Simulation summary

Task: estimate the r2SCAN (on a learned potential's structures, which DFT didn't relax again where its forces were small, with any size correction from that potential's own relaxations) result for SrSbF7 (P-1, no. 2) (ion: F, by: vacancy, directions: 1).
Answer: F vacancy migration barrier along the lowest-energy path 0.36 eV

Q: What does r2SCAN+U+rVV10 (on a learned potential's structures, which DFT didn't relax again where its forces were small, with any size correction from that potential's own relaxations) give for Sr2NiF6 (P21/c, no. 14)?
A: The F vacancy migration barrier along the lowest-energy path is 0.10 eV.

Task: estimate the r2SCAN+rVV10 (on a learned potential's structures, which DFT didn't relax again where its forces were small, with any size correction from that potential's own relaxations) result for CsPrF4 (R-3m) (ion: F, by: vacancy, directions: 1) (remark: here with no correction for the supercell's size).
Answer: F vacancy migration barrier along the lowest-energy path 0.14 eV